## (001) cubic Mn surface (space group Fm-3m), 7.0 Å thin film
PBE results
remark: doubtful
work function: 4.66 eV
measured: Mn (bcc): work function = 4.1 eV

## (11-20) eta-Hf3N2 surface, 9.6 Å thin film
PBEsol results
work function: 3.22 eV

## (100) orthorhombic Pt2TiZrSi2 surface (space group Pmn21), 5.8 Å thin film
PBE results
work function: 4.43 eV

## (001) monoclinic Ru2GeSi surface (space group P21), 14.3 Å thin film
LDA results
work function: 4.67 eV

## (001) monoclinic AlIn6 surface (space group C2/m), 9.4 Å thin film
PBE results
work function: 3.91 eV

## (001) monoclinic CrMoSi2 surface (space group P21), 9.4 Å thin film
LDA results
work function: 4.40 eV

## (100) orthorhombic Pt2GeSi surface (space group Pmma), 9.9 Å thin film
PBE results
work function: 4.71 eV

## (110) cubic GaMg2Li surface (space group Fm-3m), 6.9 Å thin film
PBEsol results
work function: 3.59 eV

## Zn2NCl (space group P3m1), sheet, 3 layers
PBE+D3(BJ) results
remark: doubtful
work function: 3.21 eV

## (11-20) trigonal Al2YGe2 surface (space group P-3m1), 4.2 Å thin film
PBEsol results
work function: 3.95 eV

## Ni3Cd2Sn2 (space group C2/m), (001) surface, 4.9 Å film
optB88-vdW results
work function: 4.27 eV

## As2Se3, point defect Vac(As)× (6-fold site) in a sheet, 30-atom supercell
LDA results
remark: doubtful
work function: 5.41 eV

## Hf, (10-10) film, about 11 Å thick, with W for the outermost Hf
PBEsol results
work function: 4.71 eV

## IrRh2Al3 (space group C2/m), (001) surface, 19.0 Å film
PBEsol results
work function: 4.99 eV

## (010) orthorhombic IrTiO4 surface (space group Cmmm), 9.7 Å thin film
r²SCAN results
work function: 5.96 eV

## (001) γ-CuTi surface, 11.7 Å thin film
PBEsol results
work function: 4.28 eV

## (10-10) rhombohedral CuAl surface (space group R-3m), 4.8 Å thin film
PBEsol results
work function: 4.29 eV

## (11-20) trigonal SnInPd surface (space group P3m1), 3.4 Å thin film
r²SCAN results
work function: 4.27 eV

## Sn, (110)-oriented slab, t ≈ 12 Å, outermost Sn atoms replaced with In
PBEsol results
work function: 3.95 eV

## (110) tetragonal Ni2Fe surface (space group I4/mmm), 8.9 Å thin film
AM05 results
work function: 4.38 eV

## (100) orthorhombic Nb2GeSe surface (space group Imm2), 3.4 Å thin film
PW91 results
work function: 4.87 eV

## Fe2P-type Pt2Ge (space group P-62m), (10-10) surface, 5.9 Å film
PBE results
work function: 4.97 eV

## (110) CsCl-type CoTi surface, 4.2 Å thin film
r²SCAN results
remark: doubtful
work function: 4.17 eV

## (110) zinc blende TaC surface, 5.0 Å thin film
LDA results
work function: 4.29 eV
measured: TaC (Fm-3m): work function = 3.8 eV